Sr2Li2SSeF2 (space group P4mm) by SevenNet-l3i5 (machine-learned potential) -> bulk elastic modulus 52 GPa
CsScCdF6 (space group P312) by PET-MAD-S 1.6 (machine-learned potential) -> bulk elastic modulus 31 GPa